First-principles data

crystal & case & theory & remark & result \\
\hline
bare amorphous InGaZnO4 & C atom (bonded to 3 H and N; one of 2 alike) of intact adsorbed HNMe2, coverage 0.86 per nm² & PBEsol ΔSCF on r2SCAN+rVV10 geometries & its lab check passed, but had no case like this; one small patch, and a learned potential made the glass & C 1s binding energy (referenced to the vacuum level of the adsorbate-free surface, calibrated to one measured line) 291.91 eV \\
clean TiN(100) & C atom (in C3H5O2; bonded to 3 H and C) of reacted EtCOOH (split into C3H5O2 (on Ti) and H (on Ti)), adsorbate coverage of 0.86 per nm² & r2SCAN ΔSCF on r2SCAN+rVV10 geometries & its lab check passed, but had no case like this; other products may be lower; the hole is probably overscreened in this small cell; a charge-transfer final state, so the main line may lie higher & carbon 1s electron binding energy below the Fermi level after calibration against a single experimental peak 286.26 eV \\
Ru(0001) with adsorbed SiHCl3 and no other surface species or termination layer & molecular adsorption, coverage 0.99 nm⁻² & r2SCAN+rVV10 & this method missed its lab check; at best metastable, as a reacted form is lower in r2SCAN+rVV10 & adsorption energy (negative if bound) -0.78 eV \\
unsupported 6-cation-layer (001) slab cleaved from ferroelectric o-HfO2 (Pca21) & ε_biaxial = +1.5%, 1 OH⁻(ads) on P+ and 1 H⁺(ads) on P− per cell of area 27 Å², polar axis ∥ [001] & r2SCAN+rVV10 & the same calculation in HSE06 missed its lab check; sensitive to the arrangement of H; the k-mesh can miss a band edge & ionisation energy I from bulk E_v at the surface with positive bound charge 6.93 eV; E_vac − E_VBM(bulk) at the negative polar surface 6.63 eV \\